{"formula": "ordered Ba0.5Sr0.5TlI3", "sg": "No. 146", "xc": "HSE", "calculated band gap [eV]": 4.29}
{"formula": "MgIrZn2O6", "sg": "No. 146", "xc": "r²SCAN+rVV10+SOC", "density of electronic states g(E) within roughly 0.4 eV on either side of the Fermi level [states/eV per atom]": 0.440}
{"formula": "Ba3Au", "sg": "No. 63", "case": "neutral interstitial hydrogen atom (H(i)), 24-atom cell, Au-rich", "xc": "PET-OMat-S (machine-learned potential)", "E_form [eV]": -0.62}
{"formula": "ordered GaP0.6As0.4(100)", "sg": "No. 5", "case": "4.4 Å film", "xc": "GGA-PBEsol", "surface formation energy [J/m2]": 1.27}
{"formula": "Sr2CN2F2", "sg": "No. 164", "xc": "GGA-PBEsol", "V/N [A^3/atom]": 16.5}
{"formula": "CaAuGa(100)", "sg": "No. 44", "case": "9.0 Å film", "xc": "r²SCAN", "work function φ [eV]": 3.56}
{"formula": "AsSeCl", "sg": "P21/m", "xc": "rev-vdW-DF2", "electron band mass [m_e]": 0.29}
{"formula": "Fr3Bi(110)", "sg": "No. 225", "case": "9.9 Å film", "xc": "BEEF-vdW", "calculated band gap [eV]": 0.00}
{"formula": "Ir3B2(010)", "sg": "No. 43", "case": "9.0 Å film", "xc": "GGA-PBEsol", "surface formation energy [J/m2]": 3.01}
{"formula": "CuInTe2", "sg": "I-42d", "case": "Bi substituting for Te, 1 in 16", "xc": "r²SCAN", "remark": "doubtful: the moment doesn't fit the electron count, so bands are partly filled on this k-mesh", "total magnetic moment per cell [Bohr magnetons]": 0.746, "largest single-site spin moment (m_max) [Bohr magnetons]": 0.115}
{"formula": "ordered SiS0.5Se1.5", "sg": "No. 8", "xc": "r²SCAN+D3(BJ)-ATM", "remark": "doubtful: it includes the strain energy of another functional's geometry", "heat of formation [eV/atom]": -0.57}
{"formula": "V2CGe(11-20)", "sg": "No. 160", "case": "5.9 Å film", "xc": "HSE12s", "work function φ [eV]": 3.93}
{"formula": "Fe5Co3B8", "sg": "No. 8", "case": "substitutional platinum on the cobalt site (Pt(Co)) (site 1 of 2), 1 in 6", "xc": "HSE", "density of electronic states g(E) within roughly 0.4 eV on either side of the Fermi level [states/eV per atom]": 0.248, "spin polarization near the Fermi level [%]": -24.56, "total magnetic moment per cell [Bohr magnetons]": 29.38, "largest single-site spin moment (m_max) [Bohr magnetons]": 2.887}
{"formula": "NaCaP", "sg": "No. 216", "xc": "PET-OMat-S (machine-learned potential)", "Hill-averaged shear modulus G_H [GPa]": 23.88, "Young's modulus (Voigt–Reuss–Hill average) [GPa]": 58.97, "C11 [GPa]": 75.79, "C12 [GPa]": 17.64, "C44 [GPa]": 20.94, "Poisson's ratio (Voigt–Reuss–Hill average)": 0.234}
{"formula": "TiNiCuAl", "case": "(110)-oriented slab, about 8 Å thick, with Ir for the outermost Al", "xc": "HSEsol", "calculated band gap [eV]": 0.00}
{"formula": "In3S4", "sg": "I41/amd", "xc": "SCAN+rVV10", "density of electronic states g(E) within roughly 0.4 eV on either side of the Fermi level [states/eV per atom]": 0.326}
{"formula": "Cs3Au2I", "sg": "No. 123", "case": "substitutional zinc on the gold site (Zn(Au)), 12.5% Zn", "xc": "DFT-LDA", "remark": "doubtful", "total magnetic moment per cell [Bohr magnetons]": 0.353, "largest single-site spin moment (m_max) [Bohr magnetons]": 0.079}
{"formula": "BaV2P2", "sg": "No. 139", "xc": "HSE03", "density of electronic states g(E) within roughly 0.4 eV on either side of the Fermi level [states/eV per atom]": 0.533}
{"formula": "UBi2O6(11-20)", "sg": "No. 164", "case": "3.9 Å film", "xc": "HSE", "ionization energy [eV]": 6.93}
{"formula": "Rh2NiAl4(10-11)", "sg": "No. 166", "case": "14.1 Å film", "xc": "HSEsol", "calculated band gap [eV]": 0.00}
{"formula": "ordered Mg0.25Hg0.25Zn0.5Te", "sg": "No. 156", "xc": "DD-PBE0+SOC", "calculated largest spacing between adjacent energy levels near the Fermi level [eV]": 0.906, "calculated energy of the lowest unoccupied state relative to the highest occupied state [eV]": 0.906}
{"formula": "Sr4Mg3Al", "sg": "P4/mmm", "case": "neutral Sr vacancy (8-fold site), 32-atom cell", "xc": "r²SCAN", "density of electronic states g(E) within roughly 0.4 eV on either side of the Fermi level [states/eV per atom]": 0.783}
{"formula": "CuSn2S4", "sg": "No. 227", "case": "neutral sulfur antisite on the copper site (S(Cu)), 28-atom cell, from the pure elements", "xc": "GGA-PBEsol", "E_form [eV]": 1.94}
{"formula": "Fr2NiH4", "sg": "No. 139", "xc": "r²SCAN", "V/N [A^3/atom]": 24.3}
{"formula": "LiCaAs", "sg": "Pnma", "case": "(001) surface, 3.9 Å film", "xc": "HISS", "calculated band gap [eV]": 1.56}
{"formula": "YNiCuSi2(100)", "sg": "No. 119", "case": "7.9 Å film", "xc": "r²SCAN", "work function φ [eV]": 4.18}
{"formula": "Mg4La2PtAg(110)", "sg": "No. 38", "case": "9.7 Å film", "xc": "HSE", "density of electronic states g(E) within roughly 0.2 eV on either side of the Fermi level [states/eV per atom]": 0.591}
{"formula": "SrMnNiGe2", "sg": "No. 119", "case": "neutral nickel vacancy (V(Ni)), 25-atom cell, from the pure elements", "xc": "MACE-MPA-0 (machine-learned potential)", "E_form [eV]": 1.27}
{"formula": "Sr2LaAg6", "sg": "P6/mmm", "case": "(10-10) surface, 14.2 Å film", "xc": "r²SCAN", "surface formation energy [J/m2]": 0.79}
{"formula": "MgLaNi2Si2(11-20)", "sg": "No. 164", "case": "4.1 Å film", "xc": "PBEsol+DMFT", "largest local d moment surviving at long times in the paramagnet [Bohr magnetons]": 0.067, "maximum instantaneous local moment of a d shell [Bohr magnetons]": 0.948, "QP mass enhancement": 1.117}
{"formula": "SrZn2In", "sg": "No. 160", "case": "neutral zinc vacancy (V(Zn)) (6-fold site), 32-atom cell", "xc": "r²SCAN", "density of electronic states g(E) within roughly 0.4 eV on either side of the Fermi level [states/eV per atom]": 0.471}
{"formula": "BaPtGa(001)", "sg": "No. 198", "case": "10.2 Å film", "xc": "r²SCAN+rVV10+SOC", "remark": "doubtful: it includes the strain energy of another functional's geometry", "surface formation energy [J/m2]": 0.95}